Simulation summary

Within r2SCAN+rVV10, TaICl3 (space group #71) is found to have a nearest neighbours (Ta–Cl) of 2.31 Å and a nearest neighbours (Ta–I) of 2.88 Å.